Task: estimate the DFT-HSE06 result for the C-C pair (C_N–C_N) in hexagonal BN (measured host lattice constants, roughly C2v-symmetric defect with q = -1 and spin quantum number 1/2).
Answer: net spin on all the B atoms 0.18 electrons, net spin on all the C atoms 0.66 electrons and net spin on all the N atoms 0.16 electrons

Task: estimate the DD-PBE0 on HSE06 geometries result for the Be-B pair (Be_Ga–B_Ga) in hexagonal GaN (0 charge state, S = 1/2, symmetry close to Cs).
Answer: net spin on all the B atoms -0.01 electrons, net spin on all the Be atoms 0.01 electrons, net spin on all the Ga atoms 0.00 electrons and net spin on all the N atoms 1.01 electrons